Calculated properties

DFT (r2SCAN) run on MnP-type IrSi (space group Pnma), wavelength: 633, thickness: 10 finished: smallest eigenvalue of the plasma frequency tensor = 1.85 eV, second-highest principal plasma energy divided by the highest = 0.53, reflectance at 633 nm = 36 %, plasmonic figure of merit −ε′/ε″ at 633 nm = 0.00, color coordinate L* = 67, a* (CIE 1976 L*a*b*) = 1
DFT (r2SCAN) run on NiZrWN4 (nickel zirconium tungsten nitride) (space group P-1) finished: ρ_calc = 7.63 g/cc, crystal binding energy relative to isolated atoms = 6.07 eV per atom
DFT (r2SCAN) run on LiMn4C3 (lithium manganese carbide) (space group P4/mmm) (remark: the magnetic order is undecided) finished: maximum local moment m_max = 1.96 μ_B, spontaneous magnetization = 0.00 T, magnitude of the spin polarization at the Fermi level = 0.00 %, magnetic energy difference ΔE = E_other − EFM (lowest-energy other order) = -1 meV per magnetic atom
r²SCAN+U run on MgV4O5 (magnesium vanadium oxide) (space group C2/m) finished: computed smallest direct gap = 0.75 eV
DFT (r2SCAN) run on BaZn4O5 (barium zinc oxide) (space group Cmmm) finished: formation energy = -1.83 eV per atom
r²SCAN+U run on MnFeF6 (manganese iron fluoride) (space group P2_1/c) finished: E(lowest non-altermagnetic order) − E(lowest altermagnetic order) = -13.9 meV per magnetic atom
DFT (r2SCAN) run on intermetallic CoRhIn2 (space group Fm-3m) finished: maximum local moment m_max = 1.54 μ_B, spontaneous magnetization = 0.00 T, magnitude of the spin polarization at the Fermi level = 0.00 %, magnetic energy difference ΔE = E_other − EFM (lowest-energy other order) = -72 meV per magnetic atom
DFT (r2SCAN) run on intermetallic Re2Ru3Os2Ir5 (space group Amm2) finished: mean atomic volume = 14.1 Å³/atom